formula & space group & functional & remark & result \\
\hline
Cu2CdGeTe3S & Cm & r²SCAN+rVV10 & - & distance to the next valence band 0.07 eV \\
LaGeSb & Cmcm & r²SCAN+rVV10 & - & nearest neighbours (Ge–Ge) 2.58 Å; nearest neighbours (Sb–Sb) 3.03 Å; nearest neighbours (La–Ge) 3.20 Å \\
CaMg$_{30}$CoO$_{32}$ & #123 & r²SCAN+U & - & nearest neighbours (Mg–O) 2.01 Å; nearest neighbours (Co–O) 2.12 Å; nearest neighbours (Ca–O) 2.22 Å \\
Ti$_5$AlSb$_3$ & #193 & r2SCAN & - & resistivity times mean free path along worst axis 28.6 ×10⁻¹⁶ Ω m² \\
AgCu2SbS4 & I-42m & HSE06 & - & theoretical least direct gap 0.71 eV; theoretical band gap with spin-orbit coupling 0.71 eV; theoretical least direct gap with spin-orbit coupling 0.71 eV \\
Y$_6$Al$_2$C & #225 & r2SCAN & - & permittivity at 633 nm (ε1) -2.2; permittivity at 633 nm (ε2) 16 \\
MnNiPtIn & #216 & r2SCAN & elastically unstable & density 11.6 g/cm³ \\
ordered Mg$_{0.75}$Hg$_{0.25}$O & #31 & r2SCAN & - & electron density of states mass 0.33 m_e; effective density of conduction states at 300 K 4.8e+18 per cm³; distance to the next conduction band 2.14 eV; hole mass 2.0 m_e; hole density of states mass 7.4 m_e; effective density of valence states at 300 K 5e+20 per cm³ \\
Ba2HoCu3O6 & P4/mmm & r²SCAN+U & - & formation energy -2.21 eV/atom \\
Ac$_4$Bi$_2$N$_2$S & #12 & r²SCAN+rVV10 & - & field gradient Vzz (Bi) 109 ×10²¹ V/m²; field gradient's asymmetry (Bi) 0.04; quadrupole coupling size (Bi) 1115 MHz; highest NQR line (Bi) 186 MHz; field gradient Vzz (N) -1.53 ×10²¹ V/m²; field gradient's asymmetry (N) 0.65 \\
SbPO$_2$Cl$_6$ & #14 & r²SCAN+rVV10 & - & formation energy -1.29 eV/atom \\
Ce(SH)$_2$Br & #11 & r2SCAN & - & field gradient Vzz (Br) -6.85 ×10²¹ V/m²; field gradient's asymmetry (Br) 0.82; quadrupole coupling size (Br) 51.1 MHz; highest NQR line (Br) 28.3 MHz \\
Heusler LiNi$_2$Sn & - & r2SCAN & - & states at the Fermi level 0.57 per eV per atom \\
BaInGa$_3$ & #107 & r2SCAN & - & states at the Fermi level 0.30 per eV per atom \\
MgZr$_3$P$_4$ & #13 & r2SCAN & - & reflectance (450 nm) 35 %; reflectance (550 nm) 40 %; reflectance (633 nm) 39 %; reflectance (650 nm) 39 % \\
Ba$_3$NbAs$_3$O & #62 & r²SCAN+rVV10 & - & field gradient Vzz (Nb) -4.33 ×10²¹ V/m²; field gradient's asymmetry (Nb) 0.44; quadrupole coupling size (Nb) 33.5 MHz; highest NQR line (Nb) 5.50 MHz; field gradient Vzz (O) -0.34 ×10²¹ V/m²; field gradient's asymmetry (O) 0.36 \\